DFT results

r2SCAN meta-GGA gives BaLa2O2 [I4/mmm, No. 139] a V/N of 35 A^3/atom.
r2SCAN meta-GGA predicts that Zn2SiGeP4 [Pc, No. 7] (2/2 superlattice) has a V/N of 20 A^3/atom.
r2SCAN meta-GGA gives LaCoInGaBi [Pmmm, No. 47] (1/1 superlattice) a V/N of 24 A^3/atom.
DFT (PBEsol) gives D022 niobium trialuminide a V/N of 16 A^3/atom.
r2SCAN meta-GGA predicts that IrRh2Ga3 [P4/mmm, No. 123] has a V/N of 14 A^3/atom.
PET-OMat-S (machine-learned potential) gives CuIn2AsS2 [I-4m2] a V/N of 24 A^3/atom.
r2SCAN meta-GGA gives Zr2TaSb [P4/mmm, No. 123] a V/N of 21 A^3/atom.
r2SCAN meta-GGA gives La2ZrTiSiGe [P222, No. 16] (2/2 superlattice) a V/N of 24 A^3/atom.